First-principles data

Formula  Space group  Case  Theory  Remark  Result
m-zirconium(IV) oxide  -  Si-on-Zr substitution next to a Cl-on-O substitution (Si$_{\mathrm{Zr}}$–Cl$_{\mathrm{O}}$), charge 0, spin 1/2, on the O site with 3 Zr at a mean 2.09 Å, about C1 symmetry, nucleus: O with 4 Zr at 2.12 to 2.31 Å, 2.12 Å from the atom with the most spin  r2SCAN on HSE06 geometries  this charge is never the stable one  quadrupole coupling eQVzz/h of ¹⁷O 0.29 MHz; net spin on the atom (in its Voronoi cell) 0.068 electrons
cobalt metal (Co)  #225  foreign Si atom on the (111) crystal face, Si dopant occupying a surface Co lattice site at the step foot, one dopant per 7.3 Å step length, non-reconstructed (332) vicinal slab, 11.3 Å terraces, close-packed B-step with a triangular microfacet  r2SCAN+rVV10 on rescaled PBEsol geometries  -  magnetic moment of Si 0.0 μB
silicon (100) surface (2×1) whose dimers each carry one hydrogen atom and one OH group, with all the groups on the same side of the row  -  surface O atom (bonded to H and Si, and to Ga of the adsorbate; 0.1 Å below the adsorbate-free surface's top heavy atom) beside the adsorbed product of the step O-H* + GaMe3 → O-GaMe2* + CH4, surface concentration Γ = 0.85 nm⁻²  HSE06 ΔSCF on r2SCAN+rVV10 geometries  its lab check passed, but had no case like this; the surface is metastable, as it has a lower form; the product may have lower forms  core-level O 1s binding energy (from the vacuum level of the adsorbate-free surface, calibrated to one measured line) 537.38 eV
cubic indium monophosphide  #216  Si-on-P substitution (Si$_{\mathrm{P}}$), T$_{d}$ configuration in charge state -1  RPBE at r2SCAN's lattice  -  mean distance from Si to 4 In neighbours (for the defect's Si, 64-site cell, one k-point) 2.530 Å